Ni$_{2}$CuAgF$_{8}$ (space group Cmmm, no. 65) was studied in r2SCAN+U, where its mean Bader charge (Ag) equals 1.27 e, its mean Bader charge (Cu) equals 1.48 e, its mean Bader charge (Ni) equals 1.52 e and its mean Bader charge (F) equals -0.72 e.